Simulation summary

[DD-PBE0 on HSE06 geometries] indium gallium zinc oxide (InGaZnO4) in P2/m, No. 10, O_i, Ga and Zn ordered in rows, charge +1, spin 1/2, about Cs symmetry, nucleus: O with 1 O at 1.31 Å and 2 In at 2.27 Å, part of the defect, 1.31 Å from the atom with the most spin (remark: the state is in doubt): isotropic part of the ¹⁷O hyperfine tensor = -33.6 MHz, electron–nuclear dipolar coupling constant T for ¹⁷O (A∥ = A_iso + 2T) = -77.1 MHz, ¹⁷O quadrupole coupling constant = 16.0 MHz, integrated spin magnetization in the atom's Voronoi volume = 0.425 electrons